First-principles data

With rev-vdW-DF2, we obtain for the band of the O-H stretch of weakly hydrogen-bonded OH bonded to Si (the lower in wavenumber of 2 such; one mode per cell) at the reacting site before the step O-H* + Ir(EtCp)(cod) → O-Ir(cod)* + EtCpH (cod = 1,5-cyclooctadiene) on α-cristobalite SiO2(101) with 4.9 single silanols per nm² (1.6 nm² cell) an average length of the stretching bonds of 0.981 Å.